DFT results

Task: estimate the r²SCAN result for CN (space group Pnnm, orthorhombic).
Answer: static k value 6.5

Q: What does r²SCAN give for Na2O3Ti (space group C2/m, monoclinic)?
A: The static k value is 43.5.

Task: estimate the r2SCAN+rVV10 result for Br3CaRb (space group Pnma, orthorhombic).
Answer: static k value 6.4

Task: estimate the r2SCAN+rVV10 result for AsClSi (space group Pmn21, orthorhombic).
Answer: static k value 6.8

Task: estimate the r²SCAN result for B2Na3O6Sc (space group P21/c, monoclinic).
Answer: static k value 10.5

Q: What does r²SCAN give for Cs3F8Nb (space group I-42m, tetragonal)?
A: The static k value is 8.2.

Measurements on O4TiZr (Pbcn) find a static permittivity of 42 (microwave range).
Q: What does PBEsol give for O4TiZr (space group Pnc2, orthorhombic)?
A: The static k value is 41.4.

Q: What does r2SCAN+rVV10 give for BBeKO3 (space group C2/m, monoclinic)?
A: The static k value is 5.3.